{"formula": "rutile GeO2", "sg": "P42/mnm", "case": "Ga on Ge's site next to Si on Ge's site, charge 0, spin 1/2, about Cs symmetry, nucleus: Ge with 6 O at 1.83 to 2.05 Å, 2.05 Å from the atom with the most spin", "xc": "DD-PBE0 on HSE06 geometries", "C_Q(⁷³Ge) [MHz]": -25.8, "integrated spin magnetization in the atom's Voronoi volume [electrons]": -0.007}